Simulation summary

Compound  Symmetry  Functional  Result
CaPd5Bi2  I4/mmm  DFT (r2SCAN)  electric field gradient V_zz at Ca 1.38 ×10²¹ V/m²; quadrupole asymmetry parameter for calcium 0.00; Ca quadrupolar coupling magnitude 1.36 MHz; maximum calcium nuclear quadrupole resonance (NQR) frequency 0.292 MHz; electric field gradient V_zz at Bi -31.2 ×10²¹ V/m²; quadrupole asymmetry parameter for bismuth 0.00
Nb5As4  I4/m  DFT (r2SCAN)  electric field gradient V_zz at As -6.76 ×10²¹ V/m²; quadrupole asymmetry parameter for arsenic 0.54; As quadrupolar coupling magnitude 50.8 MHz; maximum arsenic nuclear quadrupole resonance (NQR) frequency 26.6 MHz
NiCu4Zn4  I4/mmm  DFT (r2SCAN)  electric field gradient V_zz at Ni 1.96 ×10²¹ V/m²; quadrupole asymmetry parameter for nickel 0.00; Ni quadrupolar coupling magnitude 7.67 MHz; maximum nickel nuclear quadrupole resonance (NQR) frequency 3.84 MHz; electric field gradient V_zz at Cu -1.98 ×10²¹ V/m²; quadrupole asymmetry parameter for copper 0.55
InAs  P4_2/mnm  r²SCAN+rVV10  electric field gradient V_zz at In 5.21 ×10²¹ V/m²; quadrupole asymmetry parameter for indium 0.04; In quadrupolar coupling magnitude 97.2 MHz; maximum indium nuclear quadrupole resonance (NQR) frequency 16.2 MHz; electric field gradient V_zz at As 0.91 ×10²¹ V/m²; quadrupole asymmetry parameter for arsenic 0.69
BaCu3Si  P4/nmm  DFT (r2SCAN)  electric field gradient V_zz at Ba -1.60 ×10²¹ V/m²; quadrupole asymmetry parameter for barium 0.00; Ba quadrupolar coupling magnitude 9.14 MHz; maximum barium nuclear quadrupole resonance (NQR) frequency 4.57 MHz; electric field gradient V_zz at Si 1.67 ×10²¹ V/m²; quadrupole asymmetry parameter for silicon 0.00
Zr2TaIn  P4/mmm  DFT (r2SCAN)  electric field gradient V_zz at Zr 1.87 ×10²¹ V/m²; quadrupole asymmetry parameter for zirconium 0.00; Zr quadrupolar coupling magnitude 7.97 MHz; maximum zirconium nuclear quadrupole resonance (NQR) frequency 2.39 MHz; electric field gradient V_zz at Ta 24.9 ×10²¹ V/m²; quadrupole asymmetry parameter for tantalum 0.00
Sr2Ga7Sn  P-4m2  DFT (r2SCAN)  electric field gradient V_zz at Sr 1.41 ×10²¹ V/m²; quadrupole asymmetry parameter for strontium 0.32; Sr quadrupolar coupling magnitude 10.4 MHz; maximum strontium nuclear quadrupole resonance (NQR) frequency 1.72 MHz; electric field gradient V_zz at Sn -12.7 ×10²¹ V/m²; quadrupole asymmetry parameter for tin 0.00
Ni3SiS4  C2  DFT (r2SCAN)  electric field gradient V_zz at Si -0.18 ×10²¹ V/m²; quadrupole asymmetry parameter for silicon 0.27
Zn2MnTe3  P3m1  r²SCAN+rVV10  electric field gradient V_zz at Mn -0.39 ×10²¹ V/m²; quadrupole asymmetry parameter for manganese 0.08; Mn quadrupolar coupling magnitude 3.14 MHz; maximum manganese nuclear quadrupole resonance (NQR) frequency 0.941 MHz
ScNbRu2  P4/mmm  DFT (r2SCAN)  electric field gradient V_zz at Sc 0.73 ×10²¹ V/m²; quadrupole asymmetry parameter for scandium 0.00; Sc quadrupolar coupling magnitude 3.91 MHz; maximum scandium nuclear quadrupole resonance (NQR) frequency 0.837 MHz; electric field gradient V_zz at Nb -1.79 ×10²¹ V/m²; quadrupole asymmetry parameter for niobium 0.00
Y2Mo4Cu3C3  C2/c  DFT (r2SCAN)  electric field gradient V_zz at Y 9.76 ×10²¹ V/m²; quadrupole asymmetry parameter for yttrium 0.21
CsAg2Ca2F7  I4/mmm  DFT (r2SCAN)  electric field gradient V_zz at Ca -0.89 ×10²¹ V/m²; quadrupole asymmetry parameter for calcium 0.00; Ca quadrupolar coupling magnitude 0.874 MHz; maximum calcium nuclear quadrupole resonance (NQR) frequency 0.187 MHz